According to transition-state theory on r2SCAN+rVV10, one adsorbed Cl atom on the bare (100) surface of TiC (remark: this method missed its lab check on barriers) has a rate per path of hopping in the easiest direction (25 °C) of 2.8e+08 s⁻¹, a rate per path of hopping in the easiest direction (100 °C) of 1.7e+09 s⁻¹, a rate per path of hopping in the easiest direction (250 °C) of 1.3e+10 s⁻¹ and a rate per path of hopping in the easiest direction (400 °C) of 4e+10 s⁻¹. At the transition-state theory on r2SCAN+rVV10 level, an isolated Ga adatom on O-terminated TiN(111) (a full O monolayer in place of the next N layer) (remark: this method missed its lab check on barriers; an idealized termination; only a scale, as the barrier is under 3 kT) shows a rate per path of hopping in the easiest direction (25 °C) of 1.9e+11 s⁻¹, a rate per path of hopping in the easiest direction (100 °C) of 3e+11 s⁻¹, a rate per path of hopping in the easiest direction (250 °C) of 4.8e+11 s⁻¹ and a rate per path of hopping in the easiest direction (400 °C) of 6.2e+11 s⁻¹. At the transition-state theory on r2SCAN+rVV10 level, a single Co adatom on Cu(111) with a quarter monolayer of Cl (remark: not checked against measurements; the search for paths was incomplete; the added element's arrangement is assumed; the prefactor is assumed, and may be tenfold off) shows a rate per path of hopping in the easiest direction (25 °C) of 5.9e+09 s⁻¹, a rate per path of hopping in the easiest direction (100 °C) of 3e+10 s⁻¹, a rate per path of hopping in the easiest direction (250 °C) of 2.1e+11 s⁻¹ and a rate per path of hopping in the easiest direction (400 °C) of 6.4e+11 s⁻¹. According to transition-state theory on PBEsol with r2SCAN+rVV10's prefactor, a single Sn adatom on bare Si(100), with buckled dimers (p(2×2)) (remark: the same calculation in r2SCAN+rVV10 missed its lab check on barriers; assumes that the spin changes freely along the path) has a rate per path of hopping in the easiest direction (25 °C) of 7300 s⁻¹, a rate per path of hopping in the easiest direction (100 °C) of 380000 s⁻¹, a rate per path of hopping in the easiest direction (250 °C) of 3.4e+07 s⁻¹ and a rate per path of hopping in the easiest direction (400 °C) of 4e+08 s⁻¹. At the transition-state theory on PBEsol level, a single Ag atom adsorbed on Rh(111) (remark: the same calculation in r2SCAN+rVV10 missed its lab check on barriers; only a scale, as the barrier is under 3 kT) shows a rate per path of hopping in the easiest direction (100 °C) of 7.4e+10 s⁻¹, a rate per path of hopping in the easiest direction (250 °C) of 1.7e+11 s⁻¹ and a rate per path of hopping in the easiest direction (400 °C) of 2.6e+11 s⁻¹. According to transition-state theory on rev-vdW-DF2 with r2SCAN+rVV10's prefactor, Ni adatom on graphene, biaxial tensile strain ε = 3%, single-adatom limit (remark: the same calculation in r2SCAN+rVV10 missed its lab check on barriers) has a rate per path of hopping in the easiest direction (25 °C) of 1.3e+08 s⁻¹, a rate per path of hopping in the easiest direction (100 °C) of 1e+09 s⁻¹, a rate per path of hopping in the easiest direction (250 °C) of 1.1e+10 s⁻¹ and a rate per path of hopping in the easiest direction (400 °C) of 4.1e+10 s⁻¹. At the transition-state theory on r2SCAN+rVV10 level, a single Zr adatom on a WS$_2$ monolayer (remark: this method missed its lab check on barriers; the adatom is metastable, as it's lower once it enters or rearranges the surface) shows a rate per path of hopping in the easiest direction (25 °C) of 85000 s⁻¹, a rate per path of hopping in the easiest direction (100 °C) of 3.6e+06 s⁻¹, a rate per path of hopping in the easiest direction (250 °C) of 2.6e+08 s⁻¹ and a rate per path of hopping in the easiest direction (400 °C) of 2.8e+09 s⁻¹. At the transition-state theory on r2SCAN+rVV10 level, a single Au adatom on Mo(110) under 1.5% of biaxial compression (remark: not checked against measurements) shows a rate per path of hopping in the easiest direction (25 °C) of 4.9e+07 s⁻¹, a rate per path of hopping in the easiest direction (100 °C) of 3.2e+08 s⁻¹, a rate per path of hopping in the easiest direction (250 °C) of 2.7e+09 s⁻¹ and a rate per path of hopping in the easiest direction (400 °C) of 8.9e+09 s⁻¹. According to transition-state theory on r2SCAN+rVV10, a single Au adatom on Ru(0001) under 3% of biaxial tension (remark: not checked against measurements; only a scale, as the barrier is under 3 kT) has a rate per path of hopping in the easiest direction (250 °C) of 7.3e+10 s⁻¹ and a rate per path of hopping in the easiest direction (400 °C) of 1.3e+11 s⁻¹. According to transition-state theory on r2SCAN+rVV10, a single Mg adatom on W(100) (remark: this method missed its lab check on barriers; the slab's magnetism may be an artefact) has a rate per path of hopping in the easiest direction (25 °C) of 5400 s⁻¹, a rate per path of hopping in the easiest direction (100 °C) of 340000 s⁻¹, a rate per path of hopping in the easiest direction (250 °C) of 3.9e+07 s⁻¹ and a rate per path of hopping in the easiest direction (400 °C) of 5.4e+08 s⁻¹. According to transition-state theory on RPBE with r2SCAN+rVV10's prefactor, a single Hf atom adsorbed on Os(0001) (remark: the same calculation in r2SCAN+rVV10 missed its lab check on barriers) has a rate per path of hopping in the easiest direction (25 °C) of 150000 s⁻¹, a rate per path of hopping in the easiest direction (100 °C) of 3.9e+06 s⁻¹, a rate per path of hopping in the easiest direction (250 °C) of 1.7e+08 s⁻¹ and a rate per path of hopping in the easiest direction (400 °C) of 1.4e+09 s⁻¹. According to transition-state theory on PBEsol with r2SCAN+rVV10's prefactor, a single V adatom on 4H-SiC(0001), with one H on each top Si atom (remark: the same calculation in r2SCAN+rVV10 missed its lab check on barriers) has a rate per path of hopping in the easiest direction (25 °C) of 7.3e+06 s⁻¹, a rate per path of hopping in the easiest direction (100 °C) of 1.1e+08 s⁻¹, a rate per path of hopping in the easiest direction (250 °C) of 2.6e+09 s⁻¹ and a rate per path of hopping in the easiest direction (400 °C) of 1.5e+10 s⁻¹. According to transition-state theory on RPBE with r2SCAN+rVV10's prefactor, a single P atom adsorbed on Ir(100) (remark: the same calculation in r2SCAN+rVV10 missed its lab check on barriers) has a rate per path of hopping in the easiest direction (25 °C) of 2.2e-07 s⁻¹, a rate per path of hopping in the easiest direction (100 °C) of 0.0017 s⁻¹, a rate per path of hopping in the easiest direction (250 °C) of 46 s⁻¹ and a rate per path of hopping in the easiest direction (400 °C) of 13000 s⁻¹. At the transition-state theory on rev-vdW-DF2 with r2SCAN+rVV10's prefactor level, a single C adatom on the adsorbate-free W-terminated WC(0001) face (remark: the same calculation in r2SCAN+rVV10 missed its lab check on barriers) shows a rate per path of hopping in the easiest direction (25 °C) of 15 s⁻¹, a rate per path of hopping in the easiest direction (100 °C) of 3300 s⁻¹, a rate per path of hopping in the easiest direction (250 °C) of 1.5e+06 s⁻¹ and a rate per path of hopping in the easiest direction (400 °C) of 4.3e+07 s⁻¹. At the transition-state theory on PBEsol with r2SCAN+rVV10's prefactor level, a single Bi atom adsorbed on Mg(0001) (remark: the same calculation in r2SCAN+rVV10 missed its lab check on barriers) shows a rate per path of hopping in the easiest direction (25 °C) of 2.8e+10 s⁻¹ and a rate per path of hopping in the easiest direction (100 °C) of 6e+10 s⁻¹. According to transition-state theory on HSE06//r2SCAN+rVV10 with r2SCAN+rVV10's prefactor, a single Mn adatom on 1.5%-biaxially-tensile-strained monolayer WSe$_2$ (remark: the same calculation in r2SCAN+rVV10 missed its lab check on barriers; only a scale, as the barrier is under 3 kT) has a rate per path of hopping in the easiest direction (25 °C) of 6.3e+12 s⁻¹, a rate per path of hopping in the easiest direction (100 °C) of 6.3e+12 s⁻¹, a rate per path of hopping in the easiest direction (250 °C) of 6.4e+12 s⁻¹ and a rate per path of hopping in the easiest direction (400 °C) of 6.4e+12 s⁻¹. According to transition-state theory on RPBE with r2SCAN+rVV10's prefactor, one adsorbed O atom on the bare (110) surface of NiAl (remark: the same calculation in r2SCAN+rVV10 missed its lab check on barriers) has a rate per path of hopping in the easiest direction (25 °C) of 0.0048 s⁻¹, a rate per path of hopping in the easiest direction (100 °C) of 5.6 s⁻¹, a rate per path of hopping in the easiest direction (250 °C) of 17000 s⁻¹ and a rate per path of hopping in the easiest direction (400 °C) of 1.5e+06 s⁻¹. At the transition-state theory on rev-vdW-DF2 level, one Ga atom adsorbed on the Ta-terminated side of a clean θ-TaN(0001) slab (remark: the same calculation in r2SCAN+rVV10 missed its lab check on barriers) shows a rate per path of hopping in the easiest direction (25 °C) of 1.2e+09 s⁻¹, a rate per path of hopping in the easiest direction (100 °C) of 5.6e+09 s⁻¹, a rate per path of hopping in the easiest direction (250 °C) of 3.4e+10 s⁻¹ and a rate per path of hopping in the easiest direction (400 °C) of 9e+10 s⁻¹. According to transition-state theory on HSE06//r2SCAN+rVV10 with r2SCAN+rVV10's prefactor, one adsorbed Bi atom on the bare (110) surface of GaAs (remark: the same calculation in r2SCAN+rVV10 missed its lab check on barriers) has a rate per path of hopping in the easiest direction (25 °C) of 1.3e+06 s⁻¹, a rate per path of hopping in the easiest direction (100 °C) of 2.2e+07 s⁻¹, a rate per path of hopping in the easiest direction (250 °C) of 5.3e+08 s⁻¹ and a rate per path of hopping in the easiest direction (400 °C) of 3.1e+09 s⁻¹.